*SiH3F → *SiH3 + *F on t-WSi2(112) (tetragonal phase, Si-terminated) was studied in rev-vdW-DF2 (remark: not checked against measurements), where its energy change of the surface reaction, each species adsorbed on its own equals -1.21 eV.
The etch step *NiF + *F → NiF2(g) (the Ni is an adatom, and takes F from the terrace) on NiAl(110) with 9.7 F per nm² on its terrace (0.92 nm² cell) was studied in RPBE//r2SCAN+rVV10 (remark: not checked against measurements; other bonds change too; the open-shell product is less sure), where its ΔE to the separated products equals 1.98 eV and its E_des of the product from its lowest-energy adsorbed state found equals 2.07 eV.
The reaction O-H* + HfCp2Me2 → O-Hf(C5H5)Me2* + CpH (HfCp2Me2 = bis(cyclopentadienyl)dimethylhafnium) on OH- and NH-terminated β-Si3N4(0001) (6.0 OH/nm², 6.0 NH/nm²) (1.50 nm² cell) was studied in optB88-vdW//r2SCAN+rVV10 (remark: not checked against measurements; the slab has a lower form), where its reaction energy from the separated reactants to the adsorbed products equals -1.00 eV, its net reaction energy with reactants and products at infinite separation equals -0.58 eV and its gaseous product desorption energy equals 0.42 eV.
Within rev-vdW-DF2, CCHC(C)O* dissociation into CCHCO* and C* on Ru(10-15) (remark: not checked against measurements) is found to have an energy change of the surface reaction, each species adsorbed on its own of 0.18 eV.
Within optB88-vdW//rev-vdW-DF2, CH2N(a) → CH2(a) + N(a) on the Mo(111) facet (remark: not checked against measurements) is found to have an energy change of the surface reaction, each species adsorbed on its own of -0.48 eV.
Within RPBE//rev-vdW-DF2, decomposition of adsorbed CH3CCH2N(CH3)CH3 to adsorbed N(CH3)2 and adsorbed CH3CCH2 on Ni/Si-terminated NiSi(111) (remark: not checked against measurements) is found to have an energy change of the surface reaction, each species adsorbed on its own of -1.29 eV.
Within RPBE//rev-vdW-DF2, the reaction Rh(C2H4)2(Cp)* + H* → Rh(C2H4)2* + CpH* on Rh(111) (remark: this method puts whole depositions too far uphill) is found to have an energy change of the surface reaction, each species adsorbed on its own of -0.73 eV.
the reaction Zn(acac)* → Zn* + acac* on Cu(111) (acac: acetylacetonate) was studied in r2SCAN+rVV10//rev-vdW-DF2 (remark: this method puts whole depositions too far uphill), where its energy change of the surface reaction, each species adsorbed on its own equals 0.79 eV.